RbAlBr<sub>3</sub>Cl<sub>3</sub> (P1, triclinic) / r2SCAN+D3(BJ)-ATM (remark: doubtful: it includes the strain energy of another functional's geometry) / mixing enthalpy with respect to P1 RbAlBr<sub>6</sub> and P1 RbAlCl<sub>6</sub> 3.375 meV per atom